First-principles data

Formula & Method & VBO (film − the substrate) [eV] & CBO (film − the substrate) [eV] \\
\hline
Sb$_{2}$Se$_{3}$ (100)/rhombohedral Al$_{2}$O$_{3}$ (0001) & r2SCAN+rVV10 with HSE06 band edges & 1.33 & -5.53 \\